RPBE gives substitutional B on Si sites at the (114)[1-10] symmetric tilt grain boundary of C11b-WSi2 (one solute per 0.82 nm² of boundary area) (remark: not checked against measurements) a segregation energy from a substitutional site in bulk WSi2 (negative if bound) (most stable site) of -1.17 eV.